Calculations on Mg$_3$HgSe$_4$ (P$\bar{4}$3m) with r²SCAN+rVV10 yield a ρ$_{calc}$ of 4.58 g/cm3, a ΔE vs. competing phases of 31 meV per atom and a cohesive energy (E$_{coh}$) of 3.26 eV per atom.
Experiment gives MgIn2Te4 (β-Cu2HgI4 type, I-42m) a density of 5.39 g/cm³. Calculations on magnesium indium telluride (R$\bar{3}$m) with r²SCAN+rVV10 yield a ρ$_{calc}$ of 5.34 g/cm3 and a cohesive energy (E$_{coh}$) of 3.04 eV per atom.
With r²SCAN, we obtain for Gd8Lu7ScO24 (P-1) a ρ$_{calc}$ of 8.90 g/cm3, a ΔE vs. competing phases of 44 meV per atom and a cohesive energy (E$_{coh}$) of 7.12 eV per atom.
Calculations on Ag16Hg8CoSi7O32 (P1) with r²SCAN yield a ρ$_{calc}$ of 7.43 g/cm3, a ΔE vs. competing phases of 82 meV per atom, a cohesive energy (E$_{coh}$) of 3.92 eV per atom and a Fermi-level density of states of 0.00 per eV per atom.
Calculations on Y$_{15}$FeO$_{16}$(O$_2$)$_8$ (Cm) with r²SCAN yield a ρ$_{calc}$ of 5.20 g/cm3, a ΔE vs. competing phases of 33 meV per atom and a cohesive energy (E$_{coh}$) of 6.37 eV per atom.
With r²SCAN, we obtain for MnPd7P2 (I4/mmm) a ρ$_{calc}$ of 9.50 g/cm3, a ΔE vs. competing phases of 16 meV per atom, a cohesive energy (E$_{coh}$) of 4.38 eV per atom and a Fermi-level density of states of 0.41 per eV per atom.
With r²SCAN, we obtain for SrGa$_2$Te$_4$ (I422) a ρ$_{calc}$ of 5.20 g/cm3, a ΔE vs. competing phases of 12 meV per atom and a cohesive energy (E$_{coh}$) of 3.24 eV per atom.
With r²SCAN, we obtain for SrMgAg$_5$ (I$\bar{4}$m2) a ρ$_{calc}$ of 7.47 g/cm3, a ΔE vs. competing phases of 7 meV per atom, a cohesive energy (E$_{coh}$) of 2.75 eV per atom and a Fermi-level density of states of 0.34 per eV per atom.
Calculations on DyMnAl (Imma) with r²SCAN yield a ρ$_{calc}$ of 6.82 g/cm3, a ΔE vs. competing phases of -16 meV per atom and a Fermi-level density of states of 0.79 per eV per atom.
In experiments on ZrSiSe (P4/nmm), the density is 5.98 g/cm³ (tetragonal, X-ray density). With r²SCAN, we obtain for zirconium silicon selenide (P4/nmm) a ρ$_{calc}$ of 5.80 g/cm3, a ΔE vs. competing phases of -87 meV per atom, a cohesive energy (E$_{coh}$) of 5.50 eV per atom and a Fermi-level density of states of 0.08 per eV per atom.
With r²SCAN+rVV10, we obtain for C$_4$P$_2$F$_{12}$ (P$\bar{1}$) a ρ$_{calc}$ of 2.42 g/cm3, a ΔE vs. competing phases of 632 meV per atom and a cohesive energy (E$_{coh}$) of 4.23 eV per atom.
Calculations on Y2OBr2 (C2/m) with vdW-DF3-opt2 yield a ρ$_{calc}$ of 4.67 g/cm3 and a Fermi-level density of states of 0.45 per eV per atom.
Calculations on Sc$_3$TiNi$_4$ (P4/mmm) with r²SCAN yield a ρ$_{calc}$ of 5.76 g/cm3, a ΔE vs. competing phases of 23 meV per atom, a cohesive energy (E$_{coh}$) of 4.86 eV per atom and a Fermi-level density of states of 0.64 per eV per atom.
With r²SCAN, we obtain for Ho$_2$Ir$_2$Si (C2/c) a ρ$_{calc}$ of 12.73 g/cm3, a ΔE vs. competing phases of 30 meV per atom and a Fermi-level density of states of 0.63 per eV per atom.
Measurements on LaNbO4 (C2/c) find a density of 5.906 g/cm³ (monoclinic, powder, X-ray density, XRD unit cell). With r²SCAN, we obtain for monoclinic lanthanum orthoniobate a ρ$_{calc}$ of 5.86 g/cm3, a ΔE vs. competing phases of -83 meV per atom and a cohesive energy (E$_{coh}$) of 7.03 eV per atom.
With r²SCAN, we obtain for MnFe$_3$Al$_4$ (P4/mmm) a ρ$_{calc}$ of 5.34 g/cm3, a ΔE vs. competing phases of 27 meV per atom and a cohesive energy (E$_{coh}$) of 4.19 eV per atom.
Calculations on A15 Mo$_3$Ir with r²SCAN yield a ρ$_{calc}$ of 13.01 g/cm3, a cohesive energy (E$_{coh}$) of 6.10 eV per atom and a Fermi-level density of states of 1.099 per eV per atom.
With r²SCAN+rVV10, we obtain for AuSb (Pmma) a ρ$_{calc}$ of 11.88 g/cm3, a ΔE vs. competing phases of 91 meV per atom, a cohesive energy (E$_{coh}$) of 3.21 eV per atom and a Fermi-level density of states of 0.47 per eV per atom.
With r²SCAN, we obtain for LaRuSi$_2$ (P2$_1$/m) a ρ$_{calc}$ of 6.42 g/cm3, a ΔE vs. competing phases of -25 meV per atom, a cohesive energy (E$_{coh}$) of 5.77 eV per atom and a Fermi-level density of states of 0.42 per eV per atom.
Experiment gives TiCu (amorphous) a density of 6.25 g/cm³. With r²SCAN+rVV10, we obtain for B11 TiCu a ρ$_{calc}$ of 6.62 g/cm3, a ΔE vs. competing phases of -10 meV per atom, a cohesive energy (E$_{coh}$) of 4.67 eV per atom and a Fermi-level density of states of 0.58 per eV per atom.
Calculations on HoScO3 (Pnma) with r²SCAN+rVV10 yield a ρ$_{calc}$ of 7.13 g/cm3 and a ΔE vs. competing phases of 8 meV per atom.
Experiment gives CuGaSe2 (I-42d) a density of 5.56 g/cm³ (chalcopyrite) and a cohesive energy of 3.456 eV per atom (heat of atomization). With r²SCAN, we obtain for chalcopyrite CGSe (I$\bar{4}$2d) a ρ$_{calc}$ of 5.54 g/cm3, a ΔE vs. competing phases of -42 meV per atom and a cohesive energy (E$_{coh}$) of 3.52 eV per atom.
With r²SCAN, we obtain for LaVN$_3$ (P1) a ρ$_{calc}$ of 5.98 g/cm3, a ΔE vs. competing phases of 52 meV per atom and a cohesive energy (E$_{coh}$) of 5.84 eV per atom.
Calculations on TlLaTe$_4$ (P4/nbm) with r²SCAN+rVV10 yield a ρ$_{calc}$ of 6.79 g/cm3, a ΔE vs. competing phases of 23 meV per atom and a cohesive energy (E$_{coh}$) of 3.67 eV per atom.